Calculated properties

formula	symmetry	theory	result
CsHgTe$_{2}$	Cccm, no. 66	r2SCAN+rVV10	5d-projected local density of states at the Fermi level per eV per mercury atom 0.018; 5s-projected local density of states at the Fermi level per eV per tellurium atom 0.017; 5p-projected local density of states at the Fermi level per eV per tellurium atom 0.48
Nb$_{5}$Si$_{2}$P	I4/mcm, no. 140	r2SCAN	volume 15.8 Å^3/atom